According to DFT-r2SCAN, Ni6Pt2CoFe3V4 (space group C2) has a density of electronic states g(E) within roughly 0.4 eV on either side of the Fermi level of 0.741 states/eV per atom, a spin polarization near the Fermi level of -8.89 %, a maximum atom-resolved spin moment of 3.087 μ_B and an excess enthalpy over a mechanical mixture of I4mm V2Fe2PtNi3 and I4mm V2Co2PtNi3 of -14.22 meV/atom. At the DFT-HSE06 level, B substituting for C in Ta4GaAlC2 (space group P-6m2) (1 in 8) shows a density of electronic states g(E) within roughly 0.4 eV on either side of the Fermi level of 0.261 states/eV per atom. At the LDA (VWN) level, WGe2 (space group Fmmm) shows a density of electronic states g(E) within roughly 0.4 eV on either side of the Fermi level of 0.283 states/eV per atom. At the HISS level, a neutral platinum vacancy defect (site 2 of 4) in Pt2GeSi (space group Pmc21) (32 atoms per supercell) shows a density of electronic states g(E) within roughly 0.4 eV on either side of the Fermi level of 0.198 states/eV per atom. At the DFT-HSE06 level, a neutral strontium vacancy defect (4-fold site) in Ag3Sr5 (space group Fmmm) (32 atoms per supercell) shows a density of electronic states g(E) within roughly 0.4 eV on either side of the Fermi level of 0.604 states/eV per atom. According to DFT-PBEsol, a neutral Ca vacancy (next to 9 Ca and 3 La) in Ca4La (space group R-3m) (35-atom cell) has a density of electronic states g(E) within roughly 0.4 eV on either side of the Fermi level of 1.399 states/eV per atom. At the mBEEF level, AuTi6As2 (space group P31m) shows a density of electronic states g(E) within roughly 0.4 eV on either side of the Fermi level of 0.732 states/eV per atom. At the LAK level, Ba2Au3Zn4Ge (space group P-4m2) shows a density of electronic states g(E) within roughly 0.4 eV on either side of the Fermi level of 0.415 states/eV per atom. At the HSE12s level, a ruthenium atom occupying a titanium lattice site (15-fold site) in Ti5Si3 (space group P63/mcm) (site fraction 1/20) shows a density of electronic states g(E) within roughly 0.4 eV on either side of the Fermi level of 0.511 states/eV per atom. According to r²SCAN+D3(BJ), PuNTe (space group P4/nmm) has a density of electronic states g(E) within roughly 0.4 eV on either side of the Fermi level of 0.743 states/eV per atom, a spin polarization near the Fermi level of 46.03 % and a maximum atom-resolved spin moment of 3.541 μ_B. At the AM05 level, TiHfN (space group P3m1) shows a density of electronic states g(E) within roughly 0.4 eV on either side of the Fermi level of 0.773 states/eV per atom. At the HSE03 level, a neutral N vacancy (site 2 of 6) in Zr2Ti3NbN6 (space group Pmm2) (48-atom cell) shows a density of electronic states g(E) within roughly 0.4 eV on either side of the Fermi level of 0.348 states/eV per atom. At the DFT-r2SCAN level, Fe substituting for Co (site 4 of 4) in IrCo (space group R3m) (6.25% Fe) (remark: not the ground state) shows a density of electronic states g(E) within roughly 0.4 eV on either side of the Fermi level of 1.004 states/eV per atom, a spin polarization near the Fermi level of -33.33 %, a net spin magnetisation per cell of 35.22 μ_B and a maximum atom-resolved spin moment of 3.090 μ_B. At the DFT-PBEsol level, Al2Ti5C3 MAX phase shows a density of electronic states g(E) within roughly 0.4 eV on either side of the Fermi level of 0.351 states/eV per atom. At the DFT-HSE06 level, Fe10ZrSi2 (space group C2/m) shows a density of electronic states g(E) within roughly 0.4 eV on either side of the Fermi level of 0.342 states/eV per atom, a spin polarization near the Fermi level of -23.75 % and a maximum atom-resolved spin moment of 3.021 μ_B. According to SCAN+rVV10, V3SrBa2O9 (space group P-3m1) has a density of electronic states g(E) within roughly 0.4 eV on either side of the Fermi level of 0.348 states/eV per atom, a spin polarization near the Fermi level of 89.15 % and a maximum atom-resolved spin moment of 1.050 μ_B.